Simulation summary

PBEsol on HSE06 geometries predicts that the In$_{Hf}$–Ta$_{Hf}$ complex in baddeleyite-type HfO$_2$ (charge -1, spin 1/2, about C1 symmetry, nucleus: Hf with 7 O at 2.05 to 2.25 Å, 3.43 Å from the atom with the most spin) has a net unpaired spin inside the atomic Voronoi polyhedron of 0.018 electrons.